Calculated properties

## the aqueous oxidation of the Si-Si bond of Si(OH)3-SiH2F (a cluster model of silicon) by HO2⁻, 3 further explicit waters, etchant at 1 mol/L, multistep oxidation
PBE0-D3(BJ)/SMD//B3LYP-D4 results
remark: this method missed its lab check
effective activation Gibbs energy at 25 °C (maximum rise above the lowest preceding minimum, reactants included): 27.1 kJ mol⁻¹
log10 k (Eyring, per bond, k in s⁻¹, 25 °C, 1 M etchant): 8.0

## non-crystalline In2O3, In atom (bonded to 6 O; 3.48 Å from the defect) at an O vacancy (charge +2; the missing O was bonded to 4 In; nearest metals In at 2.5 Å, In at 2.5 Å, In at 2.5 Å, In at 2.7 Å and In at 3.5 Å)
r2SCAN results
remark: such values missed their lab check, which had only other elements; a learned potential made the glass
¹¹⁵In nuclear quadrupole coupling constant (C_Q): -112 MHz
quadrupolar asymmetry parameter η_Q: 0.78

## adsorbate-free cubic-phase TaN(100) with structural distortion, O atom (in Cl4MoO; bonded to Mo, and to Ta of the surface) of reacted MoOCl4 (split into Cl4Mo (on N and Ta) and O (on Ta)), areal coverage of 0.65 per square nanometer
PBEsol ΔSCF on r²SCAN+rVV10 geometries results
remark: not checked against measurements; the thin slab distorts; the surface is metastable, as it has a lower form; the slab is probably too thin, so it may be 0.4 eV off; other products may be lower
ΔBE(O 1s) vs. O bonded to Mo in MoOCl4(g) (adsorbate-free surface work function Φ added): -5.21 eV

## cubic yttrium(III) oxide in Ia-3, defect pair of a N dopant on an O site and a vacancy on the O sublattice, charge 0, spin 1/2, about C1 symmetry, nucleus: O with 4 Y at 2.22 to 2.35 Å, 2.22 Å from the atom with the most spin
HSE06 results
p-orbital spin population in the atom's PAW sphere: 0.014 electrons

## Sc single atom + V_S(top) + V_S(bottom), nearest pair, in free-standing 1T-PtS2 monolayer, in its most strongly bound position
r²SCAN+rVV10 results
remark: a lower state that displaces an atom of the sheet isn't counted
distance from the sheet's mid-plane: 1.42 Å
atoms-in-molecules (AIM) charge on Sc: 1.76 e
Sc magnetic moment (Hirshfeld): 0.00 μ_B
net spin magnetization: 1 μ_B
d_min(Sc–Pt): 2.35 Å
d_min(Sc–S): 2.49 Å

## clean rutile GeO2(110) surface, reaction Ge* + Hhfac(g) → Ge(hfac)* + H* (on O) at a top Ge atom (originally bonded to 5 O), in-plane supercell area: 1.43 nm2
r²SCAN+rVV10 results
remark: not checked against measurements; sensitive to the slab's thickness
reaction energy of ligand uptake: -2.52 eV

## gas-phase reaction OsO → Os + O
a collision-limit estimate on CCSD(T)//PBE0-D3(BJ) results
remark: not checked against measurements; spin-orbit coupling is treated only roughly; a ground state's spin is unsure; the program warned about an electronic state
log10 of an upper bound on the high-pressure rate constant in s⁻¹ at 200 °C: -37.0
log10 of an upper bound on the high-pressure rate constant in s⁻¹ at 300 °C: -27.8
log10 of an upper bound on the high-pressure rate constant in s⁻¹ at 400 °C: -21.3

## *(CH3)3CNH2 → *CH3C(CH2)(CH3)NH2 + *H on CO*-precovered Rh(111), 7.9 CO* nm⁻², periodic surface cell of 1.01 square nanometres
RPBE//rev-vdW-DF2 results
transition-state energy relative to that on the clean surface, both referenced to the gas phase: 0.60 eV

## Ge(100)-(2×1), with one Br on each dimer atom, etch step (*Ge)2GeBr2 + Br(g) → (*Ge)GeBr3 + *Ge• (Br• breaking the Ge-Ge back bond; once the site has reacted with 1 Br2), 1.28 nm² cell
HSE06-D3(BJ)//r²SCAN+rVV10 results
remark: this method missed its lab check on barriers; includes the strain of a crowded layer; its electronic state is in doubt; one ligand starts as a bridge to another atom; other bonds change too; semilocal DFT tends to lower or remove radicals' barriers; without the halogen atom's spin-orbit coupling
apparent activation barrier relative to the separated reactants: -0.04 eV

## amorphous phase of In-Ga-Zn-O with 2:3:1 cation stoichiometry, O atom (bonded to 1 In and 2 Ga; 3.77 Å from the defect) at interstitial H (charge -1; as a hydroxyl; nearest metals Ga at 2.3 Å, Ga at 2.4 Å, In at 2.7 Å, In at 2.8 Å and In at 3.0 Å)
LAK on r²SCAN geometries results
remark: such values missed their lab check; a learned potential made the glass; metals trap two of the electrons, and in HSE06 such forms are almost never as stable as charge +1; includes a lasting rearrangement of the glass
¹⁷O QCC (C_Q): 3.83 MHz

## gallium(III) nitride in P6_3mc, interstitial Na atom at an edge-type threading dislocation (a-type), Burgers vector 1/3⟨11-20⟩, line along [0001], glide plane (1-100), core structure: 8 ring, one defect per 10.4 Å of line
r2SCAN results
distance between Na and its closest neighboring atom at the core, charge +1: 2.22 Å
Loewdin partial charge of the sodium atom at the dislocation core, for overall defect charge +1: 0.81 e
separation between the most favourable binding site and the centre of the dislocation core in charge state +1: 1.4 Å
excess Voronoi volume of its most stable site in the clean dislocation core, for charge state +1: 11.1 %

## a-In-Zn-O (cation ratio In:Zn = 1:2), O atom (neighbours Zn at 1.97 Å (which has 4 O), In at 2.07 Å (5 O), Zn at 2.10 Å (5 O), Zn at 2.41 Å (4 O); 2.37 Å from the defect) at an O vacancy (charge +2; the missing O was bonded to 2 In and 2 Zn; nearest metals Zn at 2.3 Å, Zn at 2.3 Å, In at 2.7 Å, In at 3.0 Å and Zn at 3.0 Å), 1 eV broadening, energies calibrated against the measured ZnO peak
r²SCAN with half a core hole results
remark: not checked against measurements; a learned potential made the glass
absolute height of the 1st of 3 peaks in the oxygen K-edge absorption spectrum: 1.34 Mb
O K-edge absorption cross section at the 2nd of 3 peaks: 0.70 Mb
O K-edge XAS peak height (absolute cross section, 3rd of 3 peaks): 0.70 Mb

## hydroxylated monoclinic HfO2(-111), with 2.3 terminal OH and 2.3 bridging OH per nm², loss peak (mostly the O-H stretch of OH bonded to Hf) in the infrared difference spectrum (after less before, reacting groups only, field normal to the surface, 20 cm-1 line width) of the step O-H* + InMe3 → O-InMe2* + CH4, 1.3 nm² cell
r²SCAN+rVV10 results
remark: not checked against measurements; noisy force constants; the product may have lower forms
IR intensity loss per cell (equivalent single line of the same peak height): 13 km/mol

## hydroxylated α-Al2O3(0001), with 15.3 bridging OH per nm², reaction O-H* + Cu(dmap)2 → O-Cu(dmap)* + Hdmap (first ligand exchange; dmap = 1-dimethylamino-2-propoxo), 1.37 nm² cell
RPBE//r²SCAN+rVV10 results
remark: r2SCAN+rVV10 missed its lab check on barriers; a higher saddle may lie on the way
activation barrier relative to the adsorbed state: 0.97 eV
relative energy of the transition state (zero = separated reactants): 1.68 eV
energy barrier of the reverse surface reaction, from adsorbed products: 0.10 eV
energetic span δE, max(E_j − E_i) with state j after state i, desorption included: 1.68 eV

## silicon-rich hydrogenated amorphous silicon nitride (SiN:H) with 13% H (modelled as Si52N56H16), one NH3 molecule, at one cell's lowest site, centred 1.93 Å from the nearest atom of the undisturbed glass, closest contact N to H 1.88 Å
r²SCAN+rVV10 results
remark: not checked against measurements; the glass is a bond-switching model; for the intact gas, which may also react with the glass
incorporation energy E_inc (free-gas reference, negative means bound): -0.62 eV
vibrational zero-point contribution to the solution energy E_sol: 0.08 eV

## monoclinic zirconium oxide in P2_1/c, Se dopant on an O site, 3-coordinate O site, mean O–Zr bond length 2.09 Å, spin-only moments 1 μB (charge +3) and 0 μB (charge +2)
DD-r²SCAN results
remark: it has rearranged away from the named sites; one charge is never the lowest (negative U); the host also self-traps holes; such values missed their lab check
luminescence band width at 0 K for capture of a hole by the defect with charge +2: 0.49 eV

## low-cristobalite SiO2(101) with 4.9 single silanol groups per square nanometre, reaction O-Sb(OEt)2* + H2O → O-Sb(OH)(OEt)* + EtOH (co-reactant's ligand exchange; following O-H* + Sb(OEt)3 → O-Sb(OEt)2* + EtOH; the grafted Sb is bonded to one O of the surface), 1.63 nm² simulation cell
transition-state theory on rev-vdW-DF2//r²SCAN+rVV10 results
remark: r2SCAN+rVV10 missed its lab check on barriers; the products lie above the transition state
log₁₀ of the rate of crossing the barrier from the gas, per free site, in s⁻¹, at p = 1 Torr and T = 100 °C: -0.1
log₁₀ of the rate of crossing the barrier from the gas, per free site, in s⁻¹, at p = 1 Torr and T = 200 °C: 0.3
log₁₀ of the rate of crossing the barrier from the gas, per free site, in s⁻¹, at p = 1 Torr and T = 300 °C: 0.6
log₁₀ of the rate of crossing the barrier from the gas, per free site, in s⁻¹, at p = 1 Torr and T = 400 °C: 0.8
log₁₀ of the first-order rate constant for reaction from the adsorbed state, in s⁻¹, at 100 °C: 1.9
log₁₀ of the first-order rate constant for reaction from the adsorbed state, in s⁻¹, at 200 °C: 4.2

## a-Ga-Zn-O (cation ratio Ga:Zn = 1:2), O atom (neighbours Ga at 1.86 Å (which has 4 O), Zn at 2.02 Å (3 O), Zn at 2.03 Å (5 O), Zn at 2.15 Å (4 O); 2.67 Å from the defect) at an O vacancy (charge 0; the missing O was bonded to 1 Ga and 3 Zn; nearest metals Zn at 1.5 Å, Ga at 1.7 Å, Zn at 2.2 Å, Zn at 2.2 Å and Zn at 3.3 Å)
HSE06 on r²SCAN geometries results
remark: such values missed their lab check; a learned potential made the glass
¹⁷O QCC (C_Q): 3.54 MHz
quadrupolar asymmetry parameter η_Q: 0.64

## bare rutile TiO2(110), ordered monolayer of the thiol C12H10S (R-SH → RS* + H*, R = biphenyl-4-yl, H* on a surface anion)
r²SCAN+rVV10 on rev-vdW-DF2 geometries results
remark: not checked against measurements; sensitive to the slab's thickness; a small difference, which magnifies errors
energy change per molecule added on taking the packing density from 2.61 to 3.49 per nm² (negative if energy is released): -0.9 eV

## the gas-phase protolysis TiBr2Cl2 + HCl → TiBrCl3 + HBr
transition-state theory with Eckart tunneling on ωB97M-V//ωB97X-D3(BJ) results
remark: this method missed its lab check on rates
log10(k_∞/cm³ molecule⁻¹ s⁻¹) at 100 °C: -21.8
log10(k_∞/cm³ molecule⁻¹ s⁻¹) at 200 °C: -19.9
log10(k_∞/cm³ molecule⁻¹ s⁻¹) at 300 °C: -18.6
log10(k_∞/cm³ molecule⁻¹ s⁻¹) at 400 °C: -17.7

## a-InGaZnO4 (cooling rate 3 K/ps), Zn atom (neighbours O at 1.93, 2.02, 2.04 and 2.25 Å; H at 1.82 Å; nearest metal In at 2.80 Å; 1.82 Å from the defect) at an O vacancy with one H 2.2 Å away (charge -1; as H on metal; the missing O was bonded to 1 In, 1 Ga and 2 Zn; the metals nearest to the vacant site are Ga at 1.7 Å, Zn at 1.8 Å, Zn at 2.3 Å, In at 2.4 Å and Zn at 2.9 Å)
HSE06 ΔSCF on r²SCAN geometries results
remark: not checked against measurements; a learned potential made the glass; metals trap two of the electrons, and in HSE06 such forms are almost never as stable as charge +1; without the cell's charged background, about 0.2 eV higher per unit of positive charge
Zn 2p core-level binding energy shift relative to the Zn average in the defect-free film: -0.08 eV

## ordered Ga0.75Al0.25P in P-43m, Cu dopant on a Ga site, atomically ordered alloy
DD-RSH-CAM results
remark: this charge state isn't settled
d_min(Cu–P), q = 0: 2.32 Å
displacement of Cu from the lattice site in charge state 0: 0.14 Å
d_min(Cu–P), q = -1: 2.36 Å
displacement of Cu from the lattice site in charge state -1: 0.01 Å
d_min(Cu–P), q = -2: 2.30 Å
displacement of Cu from the lattice site in charge state -2: 0.00 Å

## amorphous In-Ga-Zn oxide (In:Ga:Zn = 1:4:1), O atom (bonded to 1 In and 3 Ga at 1.88 to 2.45 Å), defect-free, quenched sample 7
LAK on r²SCAN geometries results
remark: such values missed their lab check; a learned potential made the glass
¹⁷O QCC (C_Q): -3.22 MHz

## diffusion of the interstitial F in bulk fluorite CoSi2
r2SCAN results
remark: not checked against measurements; some host atoms leave their sites in the lowest form
diffusion barrier: 1.57 eV